rhombohedral SrZrP2 (space group R-3m) by r2SCAN => average interband contribution to Im(ε) in the 800–2500 nm range 11
tetragonal Sr2Zn3InGe4 (space group P-4m2) by r2SCAN => average interband contribution to Im(ε) in the 800–2500 nm range 12
ThMn2Ge2 (space group I4/mmm) by r2SCAN => average interband contribution to Im(ε) in the 800–2500 nm range 28
InTa2S6 (space group P-3m1) by r2SCAN => average interband contribution to Im(ε) in the 800–2500 nm range 8.4
tetragonal Rh2MnIn (space group P4/mmm) by r2SCAN => average interband contribution to Im(ε) in the 800–2500 nm range 24
orthorhombic TiMoRe (space group Cmcm) by r2SCAN => average interband contribution to Im(ε) in the 800–2500 nm range 30
rock-salt GaTe (space group Fm-3m) by r2SCAN => average interband contribution to Im(ε) in the 800–2500 nm range 0.37
monoclinic Rh4SnSi3 (space group Pm) by r2SCAN => average interband contribution to Im(ε) in the 800–2500 nm range 11
orthorhombic EuSn (space group Cmcm) by r2SCAN => average interband contribution to Im(ε) in the 800–2500 nm range 11
tetragonal Zr2Ni2Ga (space group P4/mbm) by r2SCAN => average interband contribution to Im(ε) in the 800–2500 nm range 39
tetragonal LaNi2GeAs (space group P4/nmm) by r2SCAN => average interband contribution to Im(ε) in the 800–2500 nm range 24
orthorhombic CaMg5Sn2 (space group Immm) by r2SCAN => average interband contribution to Im(ε) in the 800–2500 nm range 22
monoclinic TaNbSi4 (space group C2/m) by r2SCAN => average interband contribution to Im(ε) in the 800–2500 nm range 16
LaRh2Cu4 (space group I4/mmm) by r2SCAN => average interband contribution to Im(ε) in the 800–2500 nm range 50
orthorhombic Sc2IrCuGa4 (space group Amm2) by r2SCAN => average interband contribution to Im(ε) in the 800–2500 nm range 28
orthorhombic Nb3Rh3Pd2 (space group Immm) by r2SCAN => average interband contribution to Im(ε) in the 800–2500 nm range 49